{"compound": "gas-phase adduct of PtCl₂(CO) with SiHCl₃ preceding oxidative addition to form PtH(SiCl₃)Cl₂(CO)", "system": "spin multiplicity 1", "method": "PBE0-D3(BJ)//ωB97X-D3(BJ)", "remark": "not checked against measurements", "enthalpy at 298 K relative to the separated reactants [kJ/mol]": -71.7}
{"compound": "gaseous PF2Cl", "system": "name: chlorodifluorophosphine", "method": "binary-encounter-Bethe (BEB) theory on G0W0 levels//ωB97X-D3(BJ)", "remark": "not checked against measurements", "total electron-impact ionization cross section at 12 eV [Å²]": 0.0508, "total electron-impact ionization cross section at 15 eV [Å²]": 0.648, "total electron-impact ionization cross section at 20 eV [Å²]": 2.11, "total electron-impact ionization cross section at 30 eV [Å²]": 4.74, "total electron-impact ionization cross section at 50 eV [Å²]": 7.23, "total electron-impact ionization cross section at 70 eV [Å²]": 8.01}